Calculated properties

SiHOH(ads) → SiOH(ads) + H(ads) on Si-terminated Mo<sub>3</sub>Si(110) / harmonic transition-state theory on optB88-vdW//rev-vdW-DF2 (remark: the same calculation in rev-vdW-DF2 missed its lab check on barriers) / log10 k<sub>f</sub>(200 °C) in s⁻¹ 9.7 / log10 k<sub>f</sub>(300 °C) in s⁻¹ 10.3 / log10 k<sub>f</sub>(400 °C) in s⁻¹ 10.8
reaction ring-C6* → chain-C6* on Al/Ni-terminated NiAl(110), chain-C6: a chain of bare carbon atoms, ring-C6: a ring of bare carbon atoms / harmonic transition-state theory on RPBE//rev-vdW-DF2 / log10 k<sub>f</sub>(200 °C) in s⁻¹ 8.3 / log10 k<sub>f</sub>(300 °C) in s⁻¹ 9.2 / log10 k<sub>f</sub>(400 °C) in s⁻¹ 9.9 / base-10 logarithm of the reverse reaction rate constant in s⁻¹ at 300 °C -8.0
δ-Ni<sub>2</sub>Si(100) (axes b < a < c), Ni-terminated: cyclo[CH(SiI<sub>3</sub>)CHCHCHCH]* → cyclo[CH(SiI<sub>2</sub>)CHCHCHCH]* + I* / harmonic transition-state theory on r2SCAN+rVV10//rev-vdW-DF2 (remark: the same calculation in rev-vdW-DF2 missed its lab check on barriers) / log10 k<sub>f</sub>(200 °C) in s⁻¹ 11.6 / log10 k<sub>f</sub>(300 °C) in s⁻¹ 11.8 / log10 k<sub>f</sub>(400 °C) in s⁻¹ 11.9 / log10 of the site-normalized backward rate constant in s⁻¹ at unit coverages, 300 °C -11.1 / reactive sticking coefficient at 300 °C (log10) 0.0
the reaction CH3CH2CH2CH* → CH3CH2CH2C* + H* on Ru/Si-terminated CsCl-type RuSi(110) / harmonic transition-state theory on RPBE//rev-vdW-DF2 / log10 k<sub>f</sub>(200 °C) in s⁻¹ 11.4 / log10 k<sub>f</sub>(300 °C) in s⁻¹ 11.7 / log10 k<sub>f</sub>(400 °C) in s⁻¹ 11.9 / log10 of the site-normalized backward rate constant in s⁻¹ at unit coverages, 300 °C 9.2